Computed values

| crystal | space group | method | calculated band-gap energy [eV] |
|---|---|---|---|
| N2 W1 Zn1 | P6₃/mmc | DFT-HSE06 | 0.96 |
| MgInI3 | Cmcm | DFT-HSE06 | 3.21 |